Computed values

Crystal  Case  Functional  Remark  Result
low-cristobalite SiO2 (101) facet carrying trimethylsilyloxy groups at 2.4/nm² and OH at 2.4/nm²  surface C atom (bonded to 3 H, and to N of the adsorbate; 5.4 Å above the adsorbate-free surface's top heavy atom) beside reacted Sn(NMe2)4 (split into C4H12N2Sn (with no bond to the surface), C2H6N (on Si) and C3H9N (with CH3 from the slab, with no bond to the surface)), coverage 0.61 per nm²  r2SCAN ΔSCF on r2SCAN+rVV10 geometries  its lab check passed, but had no case like this; one of several forms of this termination; other products may be lower  C 1s core ionization energy (relative to the vacuum level of the surface with no adsorbate, calibrated using one experimental peak) 290.79 eV
pristine ruthenium (0001) substrate  C atom (bonded to 3 H and N; C-N 1.44 Å; one of 4 alike) of intact adsorbed Sn(NMe2)4, coverage 0.99 per nm²  r2SCAN ΔSCF on r2SCAN+rVV10 geometries  its lab check passed, but had no case like this; partly dissociated, with a bond stretched by over 18%; at best metastable, as a reacted form is lower  BE(C 1s) relative to the Fermi edge with single-line experimental calibration 284.76 eV
clean (110) surface of RuAl  C atom (in C10H9Ru; bonded to H and 2 C, and to 2 Ru of the surface) of reacted RuCp2 (split into C10H9Ru (on Al and Ru) and H (on Ru)), coverage 1.00 per nm²  r2SCAN ΔSCF on r2SCAN+rVV10 geometries  its lab check passed, but had no case like this; other products may be lower  BE(C 1s) relative to the Fermi edge with single-line experimental calibration 284.66 eV
(2×2) phase of fcc-site O on Ir(111) at 1/4 ML coverage  C atom (bonded to H, 2 C and Mg, and to Ir of the surface) of intact adsorbed MgCp2, coverage 0.98 per nm²  r2SCAN ΔSCF on r2SCAN+rVV10 geometries  its lab check passed, but had no case like this; partly dissociated, with a bond stretched by over 18%  BE(C 1s) relative to the Fermi edge with single-line experimental calibration 283.94 eV
pristine tungsten (110) substrate  C atom (bonded to H and 2 C, and to W of the surface; one of 2 alike) of intact adsorbed PhSH, coverage 0.88 per nm²  RPBE ΔSCF on r2SCAN+rVV10 geometries  its lab check passed, but had no case like this; at best metastable, as a reacted form is lower  BE(C 1s) relative to the Fermi edge with single-line experimental calibration 283.97 eV
pristine (10-10)-oriented slab of wurtzite-phase ZnO  C atom (in C2H6N; bonded to 3 H and N; one of 2 alike) of the adsorbed product of the step SiMe3(NMe2) → SiMe3* + NMe2*, coverage 0.75 per nm²  r2SCAN ΔSCF on r2SCAN+rVV10 geometries  its lab check passed, but had no case like this; the product may have lower forms  C 1s core ionization energy (relative to the vacuum level of the surface with no adsorbate, calibrated using one experimental peak) 290.04 eV
diamond(100)-(2×1), with one H on each dimer atom  surface C atom (bonded to 4 C; 1.8 Å below the surface's top heavy atom; one of 8 alike)  HSE06 ΔSCF on r2SCAN+rVV10 geometries  -  binding energy Eb of the carbon 1s level with respect to the vacuum level on a scale anchored to one measured peak 288.03 eV
hydroxylated α-Al2O3(0001), with 15.3 bridging OH per nm²  C atom (in C2H5S; bonded to 3 H and C) of the adsorbed product of the step OH* + EtSH → SEt* + H2O, coverage 0.73 per nm²  HSE06 ΔSCF on r2SCAN+rVV10 geometries  its lab check passed, but had no case like this; the product may have lower forms  C 1s core ionization energy (relative to the vacuum level of the surface with no adsorbate, calibrated using one experimental peak) 289.16 eV
gaseous tris(acetylacetonato)cobalt (Co(acac)3)  C atom (bonded to O and 2 C; one of 6 alike), isolated molecule  HSE06 ΔSCF on r2SCAN+rVV10 geometries  -  binding energy Eb of the carbon 1s level with respect to the vacuum level on a scale anchored to one measured peak 292.07 eV; carbon 1s core-electron binding energy shift (ΔCEBE) from C bonded to 4 H in gaseous CH4 1.23 eV
pristine rhodium (111) substrate  C atom (bonded to H, 2 C and Hf; one of 5 alike) of intact adsorbed HfCp(NMe2)3, coverage 1.01 per nm²  RPBE ΔSCF on r2SCAN+rVV10 geometries  its lab check passed, but had no case like this; the hole is probably overscreened in this small cell; a charge-transfer final state, so the main line may lie higher  BE(C 1s) relative to the Fermi edge with single-line experimental calibration 285.05 eV
clean (001) face of TiSi2 in the C54 structure  C atom (in C4F3; bonded to F and C, and to Si of the surface) of reacted hexafluorobutadiene (split into C4F3 (on Si and Ti) and 3 × F (on Ti)), coverage 0.64 per nm²  RPBE ΔSCF on r2SCAN+rVV10 geometries  its lab check passed, but had no case like this; the thin slab distorts; the surface is metastable, as it has a lower form; other products may be lower  BE(C 1s) relative to the Fermi edge with single-line experimental calibration 285.06 eV
(0001) face of hexagonal-phase La2O3 after hydroxylation, with OH at an areal density of 10.0 nm⁻²  C atom (in C3H9Si; bonded to 3 H and Si; one of 3 alike) of the adsorbed product of the step O-H* + SiMe3(NMe2) → O-SiMe3* + HNMe2, coverage 0.83 per nm²  PBEsol ΔSCF on r2SCAN+rVV10 geometries  its lab check passed, but had no case like this; one of several forms of this termination; the surface is metastable, as it has a lower form; the product may have lower forms; a little less sure, as it converged slowly  C 1s core ionization energy (relative to the vacuum level of the surface with no adsorbate, calibrated using one experimental peak) 288.15 eV
clean monoclinic ZrO2(-111) slab  C atom (in C6H18HfN3; bonded to 3 H and N; one of 6 alike) of the adsorbed product of the step Hf(NMe2)4 → Hf(NMe2)3* + NMe2*, coverage 0.75 per nm²  PBEsol ΔSCF on r2SCAN+rVV10 geometries  its lab check passed, but had no case like this; the product may have lower forms  C 1s core ionization energy (relative to the vacuum level of the surface with no adsorbate, calibrated using one experimental peak) 290.79 eV
(0001) surface of β-Si3N4 with NH2 and NH coverages of 6.0 and 6.0 nm⁻²  C atom (in C2H6In; bonded to 3 H and In; one of 2 alike) of the adsorbed product of the step N-H* + InMe3 → N-InMe2* + CH4, coverage 0.67 per nm²  PBEsol ΔSCF on r2SCAN+rVV10 geometries  its lab check passed, but had no case like this; the product may have lower forms  C 1s core ionization energy (relative to the vacuum level of the surface with no adsorbate, calibrated using one experimental peak) 287.45 eV
OH-terminated m-HfO2(-111) (terminal OH: 2.3 nm⁻², bridging OH: 2.3 nm⁻²)  C atom (in C8H20HfN2; bonded to 2 H, N and C; one of 4 alike) of the adsorbed product of the step O-H* + O-Hf(NEt2)3* → (O)2Hf(NEt2)2* + HNEt2 (earlier: Hf(NEt2)4 binds at O-H and loses NEt2 as HNEt2), coverage 0.76 per nm²  r2SCAN ΔSCF on r2SCAN+rVV10 geometries  its lab check passed, but had no case like this; the product may have lower forms  C 1s core ionization energy (relative to the vacuum level of the surface with no adsorbate, calibrated using one experimental peak) 290.11 eV
pristine molybdenum (110) substrate  C atom (bonded to 3 C and Ru; one of 2 alike) of intact adsorbed Ru(EtCp)2, coverage 0.89 per nm²  PBEsol ΔSCF on r2SCAN+rVV10 geometries  its lab check passed, but had no case like this; partly dissociated, with a bond stretched by over 18%  BE(C 1s) relative to the Fermi edge with single-line experimental calibration 284.58 eV